When H migration by the interstitial mechanism in MoSi2 [I4/mmm] (no tunneling, in the fastest direction, within the (001) plane, under 1 bar of H2, as if the solution stayed dilute and no compound formed) is calculated with RPBE + harmonic transition-state theory on rescaled r²SCAN geometries and vibrations (remark: not checked against measurements), the log10 of the permeability in atoms/(m s) (100 °C) is -3.6, the log10 of the permeability in atoms/(m s) (400 °C) is 6.7 and the log10 of the permeability in atoms/(m s) (800 °C) is 11.4.